First-principles data

beta-Si3N4 (P63/m), Ge on Si's site next to P on Si's site, charge +1, atom: N with 1 P at 1.64 Å, 1 Si at 1.77 Å and 1 Ge at 1.88 Å, 1.6 Å from the defect by r2SCAN meta-GGA -> ground-state q_Bader(N) -2.08 e, N Bader charge variation ΔQ with respect to the perfect lattice 0.25 e